r2SCAN+rVV10 predicts that defect pyrochlore PbTiO3 (stress-free, space group Cc) (remark: not checked against measurements; the defect-pyrochlore cell's phonons weren't tested) has a min(a, b, c) of 9.508 Å, an intermediate lattice parameter of 10.912 Å, a lattice constant along the longest crystallographic axis of 11.275 Å, a Vf.u. of 73.02 Å^3 and a Δr_max from ideal atomic positions of 1.79 Å.

r2SCAN+rVV10 gives the α-PbO2 phase of TiO2 with 2 In substituting for Ti and 2 F for O per 8-formula-unit cell (lowest arrangement found, stress-free, space group P-1) (remark: not checked against measurements; the α-PbO2-type cell's phonons weren't tested) a min(a, b, c) of 4.632 Å, an intermediate lattice parameter of 5.033 Å, a lattice constant along the longest crystallographic axis of 5.614 Å, a Vf.u. of 32.71 Å^3 and a Δr_max from ideal atomic positions of 0.27 Å.

r2SCAN+rVV10 gives anatase TiO2 with 1 Si for Ti in 16 formula units (stress-free, space group P-4m2) (remark: not checked against measurements) a min(a, b, c) of 3.754 Å, an intermediate lattice parameter of 3.754 Å, a lattice constant along the longest crystallographic axis of 9.486 Å, a Vf.u. of 33.43 Å^3 and a Δr_max from ideal atomic positions of 0.20 Å.

r2SCAN+rVV10 predicts that anatase-type TiO2 with Ti-site co-doping by 1 Mg and 2 Ta per 8 formula units (lowest arrangement found, stress-free, space group Cm) (remark: not checked against measurements) has a min(a, b, c) of 3.807 Å, an intermediate lattice parameter of 3.813 Å, a lattice constant along the longest crystallographic axis of 9.724 Å, a Vf.u. of 35.29 Å^3 and a Δr_max from ideal atomic positions of 0.15 Å.